Q: What does GGA-PBEsol give for InAlP2 (space group Pmc21, orthorhombic) (remark: without LO-TO splitting)?
A: The top optical phonon is 429 cm-1.

Q: What does AM05 give for AuSi2Sb2 (space group C2/c)?
A: The density of states within about 0.2 eV of the Fermi level is 0.285 states/eV per atom.